| crystal | symmetry | theory | remark | formation energy [eV per atom] | measured |
|---|---|---|---|---|---|
| lutetium scandate | I4/mcm | PBE | - | -3.22 | - |
| Ta6AlSiC4 | P-6m2 | PW91 | doubtful: it includes the strain energy of another functional's geometry | -0.60 | - |
| PbHgSeTe | R3m | PET-OMat-S (machine-learned potential) | - | -0.23 | - |
| zinc silicon nitride | R3m | PBEsol+D3(BJ) | doubtful: it includes the strain energy of another functional's geometry | -0.87 | - |
| SrGeO3 | R32 | PBEsol | doubtful: it includes the strain energy of another functional's geometry | -2.08 | - |
| Zn3InAlO6 (zinc indium aluminum oxide) | R3m | LDA | doubtful: it includes the strain energy of another functional's geometry | -1.83 | - |
| MoCo2 | Fd-3m | PBEsol | - | -0.01 | - |
| ordered Ta0.5Nb0.5N | P-6m2 | PBE | - | -1.36 | - |
| KSrZrNbO6 | F-43m | r2SCAN | - | -3.24 | - |
| TiGaCl6 | R3 | LDA | - | -1.58 | - |
| intermetallic TaAgCo2 | P4/mmm | r2SCAN | doubtful: it includes the strain energy of another functional's geometry | 0.24 | - |
| intermetallic SrCoAl4 | Cmcm | PBE | - | -0.28 | - |
| Mg2AsBr | R3m | MACE-MPA-0 (machine-learned potential) | - | -0.79 | - |
| Ge4S2SeTe | C2/m | MACE-MPA-0 (machine-learned potential) | - | -0.16 | - |
| α-lead tin fluoride | P4/nmm | rev-vdW-DF2 | - | -2.41 | - |
| PdSb2S6 | C2/m | r2SCAN | doubtful: it includes the strain energy of another functional's geometry | -0.12 | - |
| Ba3NbTi2O9 (barium niobium titanium oxide) | P4/mmm | PBE | - | -3.06 | - |
| CrBC | R-3m | rev-vdW-DF2 | - | 0.30 | - |
| MoWSe4 | P-6m2 | PBE+D3(BJ) | - | -0.62 | - |
| ZnAl2SnO6 | P-3m1 | PBE+D3(BJ) | - | -2.16 | - |
| ordered PtS0.25Se1.75 | P3m1 | PBEsol | doubtful: it includes the strain energy of another functional's geometry | -0.40 | - |
| B2 ZnPd | Pm-3m | PBE | - | -0.54 | - |
| Dy6Fe2Al | Immm | PBE | - | -0.13 | - |
| W4As3Te2Cl3 | Pm | r²SCAN+rVV10 | doubtful: it includes the strain energy of another functional's geometry | -0.10 | - |
| SnCdZn2O4 (tin cadmium zinc oxide) | Pm | vdW-DF-C09 | - | -1.50 | - |
| silicon carbide | P-6m2 | PBEsol | - | 0.96 | SiC (β, cubic, F-43m): formation enthalpy = -65.3 kJ/mol, or -0.338 eV/atom (298 K) |
| ordered HgSe0.25Te0.75 | P3m1 | WC | doubtful: it includes the strain energy of another functional's geometry | -0.14 | - |
| Pb2RuSnO6 (lead ruthenium tin oxide) | P4/mmm | PBEsol | - | -1.18 | - |
| YSc3InN5 (yttrium scandium indium nitride) | R3m | r²SCAN+rVV10 | doubtful: it includes the strain energy of another functional's geometry | -1.76 | - |
| Pb2CGe | P3m1 | PBE | - | 1.00 | - |
| intermetallic Ag2PtZn | P4/mmm | PBEsol | - | 0.00 | - |
| intermetallic Mo3Mn3Sn2 | Pm | MACE-MPA-0 (machine-learned potential) | - | 0.11 | - |